Calculated properties

Compound	Space group	Theory	Remark	Electron effective mass m* [m_e]
Li2RbPSe4	I-42m, tetragonal	vdW-DF-C09	-	0.55
CdLuAsS	R3m, rhombohedral	mBJ	-	0.29
ScBiSe3 (scandium bismuth selenide)	P21/m, monoclinic	optB88-vdW	-	0.58
gallium tantalate	Cmmm, orthorhombic	r2SCAN meta-GGA	-	0.66
B2NP	P3m1, trigonal	LDA (VWN)	doubtful: the gap is so narrow that the bands may be inverted	0.41
BaWS4 (barium tungsten sulfide)	I41/amd, tetragonal	HSE06 hybrid DFT	-	0.64
MgHg2S3 (magnesium mercury sulfide)	P3m1, trigonal	r2SCAN meta-GGA	-	0.09
CaGaAsO	P63mc	DFT-LDA	-	0.12
Sn2GeSe6	R-3, rhombohedral	DFT-LDA	doubtful: the gap is so narrow that the bands may be inverted	0.30
PbSi4O9	C2, monoclinic	r2SCAN meta-GGA	doubtful	1.34
Pb3Cd2S5	R-3m	HSE06 hybrid DFT	doubtful	0.21
ScZnGaO4 (scandium zinc gallium oxide)	Imma, orthorhombic	r²SCAN+D3(BJ)	-	0.31
CsKTe (cesium potassium telluride)	P42/mmc, tetragonal	SG4	-	0.33
In3Al2P4As	Imm2	HLE16	-	0.14
K2Ba2AsP	P-4m2, tetragonal	TASK	doubtful	1.43
InSb3STe5	Cm, monoclinic	r²SCAN+D3(BJ)	-	0.23